Within PBEsol, LaZrAgN (Cmcm) is found to have an enthalpy of formation of -1.0 eV/atom.
Within AM05, In3Al2P3Sb2 (Imm2) (remark: doubtful: it includes the strain energy of another functional's geometry) is found to have an enthalpy of formation of -0.2 eV/atom.